Calculated properties

## (21-30)-plane 180° domain wall of wz-Ga0.815Sc0.185N, an IDB* with a kink every 2½ cells, whose step moves those kinks, one random arrangement of 216 sites
r2SCAN+rVV10 results
mean bond distance around Ga atoms in the domain interior: 1.954 Å
mean bond distance around Sc atoms in the domain interior: 2.065 Å
average gallium bond length at the domain wall: 1.951 Å
average scandium bond length at the domain wall: 2.061 Å

## (10-10)-plane 180° domain wall of wz-GaP, the zigzag inversion boundary IDB*
r2SCAN+rVV10 results
mean bond distance around Ga atoms in the domain interior: 2.355 Å
average gallium bond length at the domain wall: 2.349 Å
avg. Ga bond length, DW migration TS: 2.332 Å